Simulation summary

freestanding HfO2 membrane with (-111) faces and 6 cation layers, derived from the monoclinic P21/c polymorph, bare, doped with 2 Lu for Hf and 1 O vacancy per 44 Å² cell, dopants in the second cation layer by r2SCAN+rVV10 (remark: not checked against measurements) -> mean effective coordination number of Lu 6.6, mean bond length of Lu 2.240 Å, mean Bader charge of Lu 2.13 e, shortest distance from Lu to Lu 3.59 Å, shortest distance from Lu to O vacancy 3.43 Å, mean change in the bond vectors far from the dopants 0.06 Å